Computed values

Hg2Cd4Se2TeS3 (C2), at a pressure of 4 GPa
functional: PET-MAD-S 1.6 (machine-learned potential)
remark: without LO-TO splitting
ω_max(Γ): 297 cm-1

CdNi2Ba (R-3m)
functional: PET-OMat-S (machine-learned potential)
remark: without LO-TO splitting
ω_max(Γ): 218 cm-1

NbCo2Zn (Fm-3m), +2.4% biaxial strain in the (001) plane, other dimensions held
functional: r2SCAN
remark: without LO-TO splitting
ω_max(Γ): 213 cm-1

Fe2YGeSi (I4mm)
functional: MACE-MPA-0 (machine-learned potential)
remark: without LO-TO splitting
ω_max(Γ): 319 cm-1

HfMgF6 (Fm-3m)
functional: PBEsol
remark: without LO-TO splitting
ω_max(Γ): 658 cm-1

ZnCu2Sc3 (P4/mmm), -0.5% [110] uniaxial strain
functional: HSE06
remark: without LO-TO splitting
ω_max(Γ): 235 cm-1

C2H6Zn (P21/c)
functional: HSE06+D3
remark: without LO-TO splitting
ω_max(Γ): 3123 cm-1

Sn2O3 (R-3), -1.2% biaxial strain in the (0001) plane
functional: r2SCAN+rVV10
remark: without LO-TO splitting
ω_max(Γ): 667 cm-1

BaCa2Sb2 (P-3m1)
functional: PET-MAD-S 1.6+D3(BJ) (machine-learned potential)
remark: without LO-TO splitting
ω_max(Γ): 191 cm-1

PtN2O2 (R-3m), at 1 GPa
functional: rev-vdW-DF2
remark: without LO-TO splitting
ω_max(Γ): 2340 cm-1

TlIrNbLi (F-43m)
functional: PET-OMat-S (machine-learned potential)
remark: without LO-TO splitting
ω_max(Γ): 366 cm-1

TaWSi2 (P-6m2)
functional: PET-OMAD-S (machine-learned potential)
remark: without LO-TO splitting
ω_max(Γ): 430 cm-1

AlInHg2I4 (P1), +2.25% (001) biaxial strain, out-of-plane dimension fixed
functional: HSE06
remark: without LO-TO splitting
ω_max(Γ): 337 cm-1

AgLiZnTe2 (P3m1)
functional: r2SCAN
remark: without LO-TO splitting
ω_max(Γ): 312 cm-1

YWN3 (Pmc21)
functional: PBEsol
remark: without LO-TO splitting
ω_max(Γ): 925 cm-1

Bi2Sr2O2Te3 (C2/m)
functional: HSE06
remark: without LO-TO splitting
ω_max(Γ): 524 cm-1

La2Rh3Ni (R-3m)
functional: HSE06
remark: without LO-TO splitting
ω_max(Γ): 250 cm-1

CsLiI2 (P4/nmm), +1.5% uniaxial strain along [001]
functional: GAM
remark: without LO-TO splitting
ω_max(Γ): 319 cm-1

Ag9Au (P4/mmm)
functional: PET-OMat-S (machine-learned potential)
remark: without LO-TO splitting
ω_max(Γ): 154 cm-1

RhMo (P2/m), in the NbRh lattice
functional: PET-OMat-S (machine-learned potential)
remark: without LO-TO splitting
ω_max(Γ): 188 cm-1

Rh3Ti (Pm-3m), -3% [001] uniaxial strain
functional: HSE06
remark: without LO-TO splitting
ω_max(Γ): 243 cm-1

BaRuIrGe2 (I-4m2)
functional: HSE06
remark: without LO-TO splitting
ω_max(Γ): 276 cm-1

Zn2CdHgTe4 (P-4m2)
functional: r2SCAN
remark: without LO-TO splitting
ω_max(Γ): 184 cm-1

Ga2Rb2SiGe (P-6m2), +3% (0001) biaxial strain, out-of-plane dimension fixed
functional: PBEsol
remark: without LO-TO splitting
ω_max(Γ): 300 cm-1

AlGaIn3As5 (R3m)
functional: GFN1-xTB (tight binding)
remark: without LO-TO splitting
ω_max(Γ): 321 cm-1

NaGeSb (R3m)
functional: PET-OMat-S (machine-learned potential)
remark: without LO-TO splitting
ω_max(Γ): 221 cm-1

Sr3SSe2 (P-3m1), at a pressure of 0.5 GPa
functional: r2SCAN
remark: without LO-TO splitting
ω_max(Γ): 238 cm-1

Cd3Mg2Te5 (R3m), -2% (10-10) biaxial strain
functional: PBEsol
remark: without LO-TO splitting
ω_max(Γ): 276 cm-1

CaCl2-type PtO2, uniaxial [001] strain of -4.5%, laterally clamped
functional: HSE06
remark: without LO-TO splitting
ω_max(Γ): 808 cm-1
measured: unstrained PtO2 (α, P-3m1): highest zone-centre phonon 560 cm⁻¹ (Eg, highest of Raman-active modes only, Raman scattering)

B3As2Sb (I-4m2), applied [001]–[110] shear of +6.75%
functional: r2SCAN
remark: without LO-TO splitting
ω_max(Γ): 710 cm-1

Au2MgSrSi2 (P-3m1)
functional: HSE06
remark: without LO-TO splitting
ω_max(Γ): 280 cm-1

Mo5Al (Cmmm)
functional: r2SCAN
remark: without LO-TO splitting
ω_max(Γ): 321 cm-1